Simulation summary

crystal, system, method, remark, result
reaction Rh(C2H4)2(acac)* → Rh(CH3C(O)CHC(CH2)O)(C2H4)2* + H* on Rh(211), acac: acetylacetonate, optB88-vdW//rev-vdW-DF2, this method puts whole depositions too far uphill, reaction energy (each species adsorbed separately) -1.19 eV
MoF2* → MoF* + F* on Mo(110) precovered with 3.6 F/nm², 1.12 nm² of surface per periodic cell, r2SCAN+rVV10//rev-vdW-DF2, this method puts whole depositions too far uphill, reaction energy (each species adsorbed separately) 0.26 eV
clean Cu(111), "reaction [C4H9S]* + Hf(OiPr)4 → OiPr* + [C4H9S]Hf(OiPr)3 (Hf(OiPr)4 = tetraisopropoxohafnium) at a full inhibitor layer of butanethiol (bound by BuSH → C4H9S* + ½ H2; 6.1 per nm²), less one molecule per cell,, cell footprint 1.48 nm²", r2SCAN+rVV10, "not checked against measurements; a surface atom is drawn up, over an unknown barrier; the separated products may be too high", reaction energy (from the separated reactants to the separated products) 2.46 eV
amorphous SiO2 with 4.1×10¹⁴ OH/cm², "reaction O-[C5H15N2Si]* + HfCl4 → O-HfCl3* + [C5H15N2Si]Cl at a full inhibitor layer of tris(dimethylamino)(methyl)silane (bound by SiMe(NMe2)3 + H* → SiC5H15N2* + C2H7N; 1.4 per nm²), cell footprint 1.45 nm²", optB88-vdW//r2SCAN+rVV10, not checked against measurements; one patch of a glass that a learned potential made; other bonds change too; the slab has a lower form, reaction energy (from the separated reactants to the adsorbed products) -0.99 eV; reaction energy (from the separated reactants to the separated products) 0.00 eV
"N(CH3)2 detachment on Al/Rh-terminated RhAl(110) (Al(N(CH3)2)(acac) → Al(acac) + N(CH3)2, all species adsorbed)", acac: acetylacetonate, rev-vdW-DF2, this method puts whole depositions too far uphill, reaction energy (each species adsorbed separately) 0.52 eV
the reaction AlH2(N(CH3)3)* → AlH2* + N(CH3)3* on Al/Ir-terminated IrAl(110), -, rev-vdW-DF2, this method puts whole depositions too far uphill; a bond is so stretched that an adsorbate may be little more than its pieces, reaction energy (each species adsorbed separately) 0.15 eV
dissociation of adsorbed C2H2 into 2 adsorbed CH on Ir(111) at a B precoverage of 23.3 nm⁻², 1.03 nm² of surface per periodic cell, r2SCAN+rVV10//rev-vdW-DF2, "not checked against measurements; the surface itself rearranges; the layer rearranges into a higher form than its reference, and a lower one may exist; the layer rearranges into a lower form than its reference; the search may have missed a lower arrangement of the layer", reaction energy (each species adsorbed separately) -1.04 eV
Al(CH3)Cl2* → AlCl2* + CH3* on Al-terminated Al3Ti(110), -, r2SCAN+rVV10//rev-vdW-DF2, this method puts whole depositions too far uphill, reaction energy (each species adsorbed separately) 0.44 eV
CHOH(ads) → CH(ads) + OH(ads) on hexagonal MoSi2(10-11) (Si termination), -, RPBE//rev-vdW-DF2, not checked against measurements, reaction energy (each species adsorbed separately) -1.18 eV
AlH(CH3)Cl(a) → Al(CH3)Cl(a) + H(a) on NiAl(110)-Al/Ni, -, r2SCAN+rVV10//rev-vdW-DF2, this method puts whole depositions too far uphill, reaction energy (each species adsorbed separately) -0.12 eV
"Si(100)-(2×1), with one OH and one H on each dimer, and every OH on the same side of the row", "reaction BuSH → SBu* + H* (by S-H scission, opening one of the surface's Si-Si bonds; BuSH = butanethiol), 1.18 nm² cell", rev-vdW-DF2//r2SCAN+rVV10, not checked against measurements, "reaction energy (from the separated reactants to the adsorbed products, with the surface annealed) -0.40 eV"
step in which adsorbed RuCl4 and adsorbed Al react to give adsorbed RuCl3 and adsorbed AlCl on Ru(0001), -, rev-vdW-DF2, this method puts whole depositions too far uphill, reaction energy (each species adsorbed separately) -0.17 eV
reaction SiF* → F* + Si* on Si/Ti-terminated C54-TiSi2(131) (axes a < b < c), -, rev-vdW-DF2, not checked against measurements, reaction energy (each species adsorbed separately) -0.88 eV
decomposition of CNH* into CN* and H* over Ni/Si-terminated NiSi(010) (lattice constants ordered b < a < c), -, RPBE//rev-vdW-DF2, not checked against measurements, reaction energy (each species adsorbed separately) -0.10 eV
amorphous Al2O3 with 7.2×10¹⁴ OH/cm², "reaction O-H* + MoO2Cl2 → O-MoO2Cl* + HCl at a full inhibitor layer of CF3C2H4SH (bound by CF3C2H4SH + OH* → C3H4SF3* + H2O; 2.7 per nm²), less one molecule per cell,, cell footprint 1.11 nm²", optB88-vdW//r2SCAN+rVV10, not checked against measurements; one patch of a glass that a learned potential made; the slab has a lower form, reaction energy (from the separated reactants to the adsorbed products) -0.80 eV; reaction energy (from the separated reactants to the separated products) -0.47 eV
the reaction CH3N(C)CH2* → CH3N(C)CH* + H* on Ni(111), -, rev-vdW-DF2, not checked against measurements, reaction energy (each species adsorbed separately) 0.10 eV